Calculated properties

Q: What does LDA give for perovskite SrHfO3 with 1 Bi for Sr and 1 Na for Sr in 8 formula units (lowest arrangement found, stress-free, space group Pm, pseudocubic axes a ≤ b ≤ c) (remark: not checked against measurements; functionals give different space groups; includes local shifts around the defects)?
A: The average polar displacement of Hf along a is 0.008 Å, the average polar shift of Hf in the b direction is 0.019 Å and the avg. Hf polar shift ∥ c is 0.000 Å.